Crystal; Symmetry; Method; Remark; Mixing energy relative to KCl and KI in the Fm-3m structure [meV atom⁻¹]
K4ICl3; #221; MS2; doubtful: it includes the strain energy of another functional's geometry; 48.19